Simulation summary

Task: estimate the PW91 result for a neutral Se vacancy (site 2 of 3) in a sheet of ZrSSe (24-atom simulation cell, with respect to the elemental phases) (remark: doubtful: it includes the strain energy of another functional's geometry).
Answer: defect formation energy 2.70 eV

Task: estimate the r²SCAN result for a neutral Mg-on-Si antisite in Mg2HfSiO6 (space group R3) (40-atom cell, from the pure elements) (remark: doubtful: it includes the strain energy of another functional's geometry).
Answer: defect formation energy 5.71 eV

Task: estimate the SevenNet-l3i5 (machine-learned potential) result for a neutral In vacancy in InScN2 (space group P3m1) (36-atom simulation cell, with respect to the elemental phases).
Answer: defect formation energy 4.99 eV

Q: What does GGA-PBE give for a neutral Sb vacancy in In3GaAs2Sb2 (space group P-4m2) (32-atom simulation cell, with respect to the elemental phases)?
A: The defect formation energy is 2.22 eV.

Task: estimate the SevenNet-0 (machine-learned potential) result for a neutral F interstitial in HfZr3S8 (space group P1) (24-atom cell, from the pure elements).
Answer: defect formation energy -2.37 eV

Task: estimate the GGA-PBEsol result for a neutral S vacancy (site 4 of 5) in Zn6S5Se (space group P3m1) (36-atom cell, from the pure elements).
Answer: defect formation energy 3.83 eV

Q: What does PET-OMAD-S (machine-learned potential) give for the neutral Cu interstitial in half-Heusler ScPdSb (space group F-43m) (24-atom simulation cell, with respect to the elemental phases)?
A: The defect formation energy is 1.04 eV.

Task: estimate the AM05 result for neutral Al on the La site in LaAlSi (space group I41md) (30-atom simulation cell, with respect to the elemental phases) (remark: doubtful: it includes the strain energy of another functional's geometry).
Answer: defect formation energy 4.18 eV